| compound | space group | case | measured | functional | remark | result |
|---|---|---|---|---|---|---|
| Mg4ZnS5 | C2/m | (100) surface, 10.6 Å film | - | vdW-DF-cx | doubtful: it includes the strain energy of another functional's geometry | surface energy 1.51 J/m² |
| SnSb2Te4 | R-3m, rhombohedral | two-dimensional (2D) nanosheet, thickness 1 layer | - | HSE06 hybrid DFT | - | electron affinity 4.20 eV |
| half-Heusler FeTaSb | - | - | - | DFT (PBEsol) | - | volume 17.0 Å³ per atom |
| tetragonal scheelite VBiO4 | - | - | a = 5.147, c = 11.722 Å (tetragonal scheelite type); VBiO4 (pucherite, Pbcn): density 6.69 g/cm³ | DFT (PBEsol) | - | lattice constant a 5.108 Å; lattice constant c 11.57 Å; density 7.125 g/cm³; mean distance to the nearest neighbour 1.839 Å; shortest distance between two atoms 1.723 Å |